Li2AgBiF6 (space group R3) by r²SCAN shifted to the HSE06 gap => onset of direct absorption at 1 per μm 5.74 eV, calculated onset above band gap 0.42 eV, onset of direct absorption at 10 per μm 6.01 eV, direct absorption at 589 nm 0.00 per μm, efficiency of an ideal solar cell 0.5 μm thick by direct absorption 0.0 %
C22H26Cd2N8O18 (space group No. 2) by r²SCAN+rVV10 shifted to the HSE06 gap => onset of direct absorption at 1 per μm 3.71 eV, calculated onset above band gap 0.09 eV, onset of direct absorption at 10 per μm 4.26 eV, direct absorption at 589 nm 0.00 per μm, efficiency of an ideal solar cell 0.5 μm thick by direct absorption 0.4 %
YBi3O6 (yttrium bismuth oxide) (space group No. 148) by r²SCAN shifted to the HSE06 gap => onset of direct absorption at 1 per μm 3.61 eV, calculated onset above band gap 0.11 eV, onset of direct absorption at 10 per μm 4.02 eV, direct absorption at 589 nm 0.00 per μm, efficiency of an ideal solar cell 0.5 μm thick by direct absorption 0.8 %
Na3Sc(BO3)2 (space group No. 14) by r²SCAN shifted to the HSE06 gap => onset of direct absorption at 1 per μm 6.20 eV, calculated onset above band gap 0.64 eV, onset of direct absorption at 10 per μm 6.51 eV, direct absorption at 589 nm 0.00 per μm, efficiency of an ideal solar cell 0.5 μm thick by direct absorption 0.0 %
calcium dihydrogen phosphate (space group No. 2) by r²SCAN shifted to the HSE06 gap => onset of direct absorption at 1 per μm 8.36 eV, calculated onset above band gap 0.64 eV, onset of direct absorption at 10 per μm 9.27 eV, direct absorption at 589 nm 0.00 per μm, efficiency of an ideal solar cell 0.5 μm thick by direct absorption 0.0 %
Ni4Nb2O9 (space group Pbcn) by r²SCAN+U shifted to the HSE06 gap => onset of direct absorption at 1 per μm 4.03 eV, calculated onset above band gap 0.12 eV, onset of direct absorption at 10 per μm 4.54 eV, direct absorption at 589 nm 0.00 per μm, efficiency of an ideal solar cell 0.5 μm thick by direct absorption 0.0 %
triclinic MoO3·H2O by r²SCAN+rVV10 shifted to the HSE06 gap => onset of direct absorption at 1 per μm 4.76 eV, calculated onset above band gap 0.09 eV, onset of direct absorption at 10 per μm 5.13 eV, direct absorption at 589 nm 0.00 per μm, efficiency of an ideal solar cell 0.5 μm thick by direct absorption 0.0 %
Na2Mn2Cl3F3 (space group No. 155) by r²SCAN+U shifted to the HSE06 gap => onset of direct absorption at 1 per μm 5.85 eV, calculated onset above band gap 0.65 eV, onset of direct absorption at 10 per μm 5.97 eV, direct absorption at 589 nm 0.00 per μm, efficiency of an ideal solar cell 0.5 μm thick by direct absorption 0.0 %
C10H28Cl2N2O2S2 (space group No. 2) by r²SCAN+rVV10 shifted to the HSE06 gap => onset of direct absorption at 1 per μm 6.21 eV, calculated onset above band gap 0.09 eV, onset of direct absorption at 10 per μm 6.76 eV, direct absorption at 589 nm 0.00 per μm, efficiency of an ideal solar cell 0.5 μm thick by direct absorption 0.0 %
RbCoInCl6 (rubidium cobalt indium chloride) (space group No. 5) by r²SCAN+U+rVV10 shifted to the HSE06 gap => onset of direct absorption at 1 per μm 4.53 eV, calculated onset above band gap 0.16 eV, onset of direct absorption at 10 per μm 5.68 eV, direct absorption at 589 nm 0.00 per μm, efficiency of an ideal solar cell 0.5 μm thick by direct absorption 0.0 %
AcCuIO6 (space group No. 5) by r²SCAN shifted to the HSE06 gap => onset of direct absorption at 1 per μm 3.50 eV, calculated onset above band gap 0.00 eV, onset of direct absorption at 10 per μm 3.54 eV, direct absorption at 589 nm 0.00 per μm, efficiency of an ideal solar cell 0.5 μm thick by direct absorption 1.1 %
CsIn(HPO4)2 (space group No. 2) by r²SCAN shifted to the HSE06 gap => onset of direct absorption at 1 per μm 6.85 eV, calculated onset above band gap 0.76 eV, onset of direct absorption at 10 per μm 7.64 eV, direct absorption at 589 nm 0.00 per μm, efficiency of an ideal solar cell 0.5 μm thick by direct absorption 0.0 %